{"compound": "monoclinic ZrO2", "space_group": "P21/c", "system": "Ge on Zr's site, charge -1, spin 1/2, about C1 symmetry, nucleus: Zr with 7 O at 2.04 to 2.28 Å, 3.65 Å from the atom with the most spin", "method": "DD-PBE0 on HSE06 geometries", "remark": "this charge is never the stable one; the isotropic part is numerically unsure by about 3 MHz; the isotropic part lacks core polarization", "isotropic ⁹¹Zr hyperfine coupling a [MHz]": -7.12}
{"compound": "HfZrO4", "space_group": "Pc", "system": "interstitial N, polar orthorhombic phase, Hf and Zr in alternate (001) planes, charge -2, spin 1/2, about C1 symmetry, nucleus: Zr with 1 N at 2.11 Å and 7 O at 2.14 to 2.61 Å, 2.11 Å from the atom with the most spin", "method": "PBEsol on HSE06 geometries", "remark": "this charge is never the stable one; the isotropic part is numerically unsure by about 3 MHz; the isotropic part lacks core polarization", "isotropic ⁹¹Zr hyperfine coupling a [MHz]": 12.0}
{"compound": "low quartz (silica)", "system": "zirconium at the silicon position, charge -1, spin 1/2, about C2 symmetry, nucleus: Zr with 4 O at 2.00 to 2.02 Å, part of the defect and with the most spin", "method": "DD-PBE0 on HSE06 geometries", "remark": "hardly checked against measurements for such a metal; a lower, rearranged state exists; much of the isotropic part may be the PAW potential's error; the isotropic part is numerically unsure by about 3 MHz; the orbital term is left out, and may be large; the isotropic part lacks core polarization", "isotropic ⁹¹Zr hyperfine coupling a [MHz]": -244}